Calculated properties

r²SCAN+rVV10 predicts that 119Sn Mössbauer spectroscopy of cubic potassium hexachlorostannate(IV) has a Sn Mössbauer shift δ (w.r.t. CaSnO$_{3}$ or SnO$_{2}$) of 0.65 mm/s and a quadrupolar splitting for Sn of 0.00 mm/s.

r²SCAN+rVV10 predicts that 119Sn Mössbauer spectroscopy of monoclinic Cl$_{6}$InSnTi in No. 5 has a Sn Mössbauer shift δ (w.r.t. CaSnO$_{3}$ or SnO$_{2}$) of 4.02 mm/s, a quadrupolar splitting for Sn of 0.72 mm/s, an EFG V$_{zz}$ (Sn) of -8.06 ×10²¹ V/m² and a η$_{Q}$(Sn) of 0.73.

r²SCAN gives 119Sn Mössbauer spectroscopy of orthorhombic La$_{3}$Sn$_{2}$Zn$_{3}$ in No. 63 a Sn Mössbauer shift δ (w.r.t. CaSnO$_{3}$ or SnO$_{2}$) of 1.78 mm/s, a quadrupolar splitting for Sn of 0.68 mm/s, an EFG V$_{zz}$ (Sn) of -7.40 ×10²¹ V/m² and a η$_{Q}$(Sn) of 0.82.

r²SCAN gives the 119Sn Mössbauer spectrum of Mg6Ag5Sn in Immm a Sn Mössbauer shift δ (w.r.t. CaSnO$_{3}$ or SnO$_{2}$) of 2.17 mm/s.

r²SCAN predicts that 119Sn Mössbauer spectroscopy of hexagonal DyPtSn in No. 189 has a Sn Mössbauer shift δ (w.r.t. CaSnO$_{3}$ or SnO$_{2}$) of 1.62 mm/s, a quadrupolar splitting for Sn of -0.65 mm/s, an EFG V$_{zz}$ (Sn) of 7.44 ×10²¹ V/m² and a η$_{Q}$(Sn) of 0.55.

r²SCAN predicts that 119Sn Mössbauer spectroscopy of monoclinic F$_{5}$KSn in No. 15 has a Sn Mössbauer shift δ (w.r.t. CaSnO$_{3}$ or SnO$_{2}$) of -0.22 mm/s, a quadrupolar splitting for Sn of -1.79 mm/s, an EFG V$_{zz}$ (Sn) of 21.4 ×10²¹ V/m² and a η$_{Q}$(Sn) of 0.24.

r²SCAN+rVV10 predicts that the 119Sn Mössbauer spectrum of NaSn2Sb2 in R-3m has a Sn Mössbauer shift δ (w.r.t. CaSnO$_{3}$ or SnO$_{2}$) of 2.41 mm/s, a quadrupolar splitting for Sn of 0.09 mm/s, an EFG V$_{zz}$ (Sn) of -1.09 ×10²¹ V/m² and a η$_{Q}$(Sn) of 0.00.

r²SCAN predicts that the 119Sn Mössbauer spectrum of Rb2Sn(OH)6 in R-3 has a Sn Mössbauer shift δ (w.r.t. CaSnO$_{3}$ or SnO$_{2}$) of 0.11 mm/s, a quadrupolar splitting for Sn of 0.25 mm/s, an EFG V$_{zz}$ (Sn) of -3.01 ×10²¹ V/m² and a η$_{Q}$(Sn) of 0.00.

r²SCAN gives the 119Sn Mössbauer spectrum of Mg6ZnSn in P4/mmm a Sn Mössbauer shift δ (w.r.t. CaSnO$_{3}$ or SnO$_{2}$) of 2.06 mm/s, a quadrupolar splitting for Sn of -0.45 mm/s, an EFG V$_{zz}$ (Sn) of 5.46 ×10²¹ V/m² and a η$_{Q}$(Sn) of 0.00.

r²SCAN predicts that 119Sn Mössbauer spectroscopy of orthorhombic Pt$_{3}$SbSn$_{2}$ in No. 63 has a Sn Mössbauer shift δ (w.r.t. CaSnO$_{3}$ or SnO$_{2}$) of 1.76 mm/s, a quadrupolar splitting for Sn of -0.57 mm/s, an EFG V$_{zz}$ (Sn) of 6.90 ×10²¹ V/m² and a η$_{Q}$(Sn) of 0.13.

r²SCAN predicts that the 119Sn Mössbauer spectrum of LuCdSn in I4/mmm has a Sn Mössbauer shift δ (w.r.t. CaSnO$_{3}$ or SnO$_{2}$) of 1.91 mm/s, a quadrupolar splitting for Sn of -1.06 mm/s, an EFG V$_{zz}$ (Sn) of 12.8 ×10²¹ V/m² and a η$_{Q}$(Sn) of 0.00.

r²SCAN+rVV10 predicts that 119Sn Mössbauer spectroscopy of monoclinic BiRb$_{3}$Sb$_{2}$Sn in No. 8 has a Sn Mössbauer shift δ (w.r.t. CaSnO$_{3}$ or SnO$_{2}$) of 2.41 mm/s, a quadrupolar splitting for Sn of 1.24 mm/s, an EFG V$_{zz}$ (Sn) of -14.7 ×10²¹ V/m² and a η$_{Q}$(Sn) of 0.35.

r²SCAN+rVV10 gives the 119Sn Mössbauer spectrum of ZrSnO3 in R-3 a Sn Mössbauer shift δ (w.r.t. CaSnO$_{3}$ or SnO$_{2}$) of 3.01 mm/s, a quadrupolar splitting for Sn of 1.52 mm/s, an EFG V$_{zz}$ (Sn) of -18.3 ×10²¹ V/m² and a η$_{Q}$(Sn) of 0.00.

r²SCAN gives 119Sn Mössbauer spectroscopy of triclinic LiMn$_{2}$O$_{6}$Sn in No. 1 a Sn Mössbauer shift δ (w.r.t. CaSnO$_{3}$ or SnO$_{2}$) of 0.29 mm/s, a quadrupolar splitting for Sn of -0.65 mm/s, an EFG V$_{zz}$ (Sn) of 7.81 ×10²¹ V/m² and a η$_{Q}$(Sn) of 0.18.

r²SCAN+rVV10 gives the 119Sn Mössbauer spectrum of Na3NpSn2Se6 in C2/m a Sn Mössbauer shift δ (w.r.t. CaSnO$_{3}$ or SnO$_{2}$) of 3.36 mm/s, a quadrupolar splitting for Sn of 0.02 mm/s, an EFG V$_{zz}$ (Sn) of -0.28 ×10²¹ V/m² and a η$_{Q}$(Sn) of 0.64.

r²SCAN gives 119Sn Mössbauer spectroscopy of rhombohedral Mg$_{4}$SnZn in No. 166 a Sn Mössbauer shift δ (w.r.t. CaSnO$_{3}$ or SnO$_{2}$) of 1.87 mm/s, a quadrupolar splitting for Sn of -0.83 mm/s, an EFG V$_{zz}$ (Sn) of 9.97 ×10²¹ V/m² and a η$_{Q}$(Sn) of 0.00.

r²SCAN gives the 119Sn Mössbauer spectrum of Pt6SnSb in P4/mmm a Sn Mössbauer shift δ (w.r.t. CaSnO$_{3}$ or SnO$_{2}$) of 1.34 mm/s, a quadrupolar splitting for Sn of 0.07 mm/s, an EFG V$_{zz}$ (Sn) of -0.84 ×10²¹ V/m² and a η$_{Q}$(Sn) of 0.00.

r²SCAN predicts that 119Sn Mössbauer spectroscopy of monoclinic GaSnY$_{2}$ in No. 11 has a Sn Mössbauer shift δ (w.r.t. CaSnO$_{3}$ or SnO$_{2}$) of 1.79 mm/s, a quadrupolar splitting for Sn of 0.78 mm/s, an EFG V$_{zz}$ (Sn) of -8.92 ×10²¹ V/m² and a η$_{Q}$(Sn) of 0.54.

r²SCAN+rVV10 predicts that 119Sn Mössbauer spectroscopy of monoclinic Cs$_{2}$HgI$_{4}$Sn in No. 12 has a Sn Mössbauer shift δ (w.r.t. CaSnO$_{3}$ or SnO$_{2}$) of 4.05 mm/s, a quadrupolar splitting for Sn of 0.39 mm/s, an EFG V$_{zz}$ (Sn) of -4.43 ×10²¹ V/m² and a η$_{Q}$(Sn) of 0.58.

r²SCAN+rVV10 gives 119Sn Mössbauer spectroscopy of orthorhombic AgCuSe$_{4}$Sn$_{2}$ in No. 42 a Sn Mössbauer shift δ (w.r.t. CaSnO$_{3}$ or SnO$_{2}$) of 2.63 mm/s, a quadrupolar splitting for Sn of 0.33 mm/s, an EFG V$_{zz}$ (Sn) of -3.58 ×10²¹ V/m² and a η$_{Q}$(Sn) of 0.89.

r²SCAN predicts that the 119Sn Mössbauer spectrum of Ba2In3Al4Sn in P-4m2 has a Sn Mössbauer shift δ (w.r.t. CaSnO$_{3}$ or SnO$_{2}$) of 2.23 mm/s, a quadrupolar splitting for Sn of 1.20 mm/s, an EFG V$_{zz}$ (Sn) of -14.5 ×10²¹ V/m² and a η$_{Q}$(Sn) of 0.00.

r²SCAN+rVV10 predicts that 119Sn Mössbauer spectroscopy of orthorhombic GaRbSnTe$_{3}$ in No. 63 has a Sn Mössbauer shift δ (w.r.t. CaSnO$_{3}$ or SnO$_{2}$) of 3.55 mm/s, a quadrupolar splitting for Sn of -0.09 mm/s, an EFG V$_{zz}$ (Sn) of 0.95 ×10²¹ V/m² and a η$_{Q}$(Sn) of 0.81.

r²SCAN predicts that 119Sn Mössbauer spectroscopy of tetragonal Pd$_{7}$Sb$_{2}$Sn in No. 139 has a Sn Mössbauer shift δ (w.r.t. CaSnO$_{3}$ or SnO$_{2}$) of 1.60 mm/s, a quadrupolar splitting for Sn of 0.18 mm/s, an EFG V$_{zz}$ (Sn) of -2.21 ×10²¹ V/m² and a η$_{Q}$(Sn) of 0.00.

r²SCAN+rVV10 gives 119Sn Mössbauer spectroscopy of trigonal Br$_{6}$CdGeSn in No. 163 a Sn Mössbauer shift δ (w.r.t. CaSnO$_{3}$ or SnO$_{2}$) of 4.18 mm/s, a quadrupolar splitting for Sn of -0.03 mm/s, an EFG V$_{zz}$ (Sn) of 0.38 ×10²¹ V/m² and a η$_{Q}$(Sn) of 0.00.

r²SCAN gives the 119Sn Mössbauer spectrum of Pd7InSn2 in I4/mmm a Sn Mössbauer shift δ (w.r.t. CaSnO$_{3}$ or SnO$_{2}$) of 1.70 mm/s, a quadrupolar splitting for Sn of 0.63 mm/s, an EFG V$_{zz}$ (Sn) of -7.58 ×10²¹ V/m² and a η$_{Q}$(Sn) of 0.00.

r²SCAN gives 119Sn Mössbauer spectroscopy of cubic Cu$_{4}$SnZn in No. 216 a Sn Mössbauer shift δ (w.r.t. CaSnO$_{3}$ or SnO$_{2}$) of 1.70 mm/s and a quadrupolar splitting for Sn of 0.00 mm/s.

r²SCAN predicts that 119Sn Mössbauer spectroscopy of cubic IrSnZr in No. 216 has a Sn Mössbauer shift δ (w.r.t. CaSnO$_{3}$ or SnO$_{2}$) of 1.52 mm/s and a quadrupolar splitting for Sn of 0.00 mm/s.

r²SCAN gives 119Sn Mössbauer spectroscopy of tetragonal Ge$_{2}$SnZr$_{5}$ in No. 140 a Sn Mössbauer shift δ (w.r.t. CaSnO$_{3}$ or SnO$_{2}$) of 1.61 mm/s, a quadrupolar splitting for Sn of -0.24 mm/s, an EFG V$_{zz}$ (Sn) of 2.91 ×10²¹ V/m² and a η$_{Q}$(Sn) of 0.00.

r²SCAN+rVV10 predicts that 119Sn Mössbauer spectroscopy of monoclinic Cl$_{6}$In$_{2}$SnTl$_{2}$ in No. 12 has a Sn Mössbauer shift δ (w.r.t. CaSnO$_{3}$ or SnO$_{2}$) of 4.38 mm/s, a quadrupolar splitting for Sn of -0.11 mm/s, an EFG V$_{zz}$ (Sn) of 1.31 ×10²¹ V/m² and a η$_{Q}$(Sn) of 0.38.

r²SCAN+rVV10 predicts that the 119Sn Mössbauer spectrum of La4SnBi2 in I-42d has a Sn Mössbauer shift δ (w.r.t. CaSnO$_{3}$ or SnO$_{2}$) of 1.89 mm/s, a quadrupolar splitting for Sn of -0.39 mm/s, an EFG V$_{zz}$ (Sn) of 4.71 ×10²¹ V/m² and a η$_{Q}$(Sn) of 0.00.

r²SCAN predicts that 119Sn Mössbauer spectroscopy of tetragonal Sn$_{2}$YZn in No. 123 has a Sn Mössbauer shift δ (w.r.t. CaSnO$_{3}$ or SnO$_{2}$) of 2.31 mm/s, a quadrupolar splitting for Sn of -1.63 mm/s, an EFG V$_{zz}$ (Sn) of 19.1 ×10²¹ V/m² and a η$_{Q}$(Sn) of 0.45.

r²SCAN+rVV10 gives 119Sn Mössbauer spectroscopy of tetragonal BeK$_{2}$S$_{4}$Sn in No. 82 a Sn Mössbauer shift δ (w.r.t. CaSnO$_{3}$ or SnO$_{2}$) of 1.36 mm/s, a quadrupolar splitting for Sn of -0.54 mm/s, an EFG V$_{zz}$ (Sn) of 6.51 ×10²¹ V/m² and a η$_{Q}$(Sn) of 0.00.